{"formula": "MgPb", "sg": "P-6m2", "xc": "r2SCAN meta-GGA", "ρ_calc [g/cm3]": 7.28, "cohesive energy [eV atom⁻¹]": 2.29, "DOS(E_F) [per eV per atom]": 0.40}
{"formula": "HfO2", "sg": "P-3m1", "case": "without spin polarization", "xc": "DFT (PBE)", "ρ_calc [g/cm3]": 6.67, "cohesive energy [eV atom⁻¹]": 7.45, "experimental value": "HfO2 (phase not stated): density 10 g/cm³, cohesive energy 7.815 eV per atom (heats of formation)"}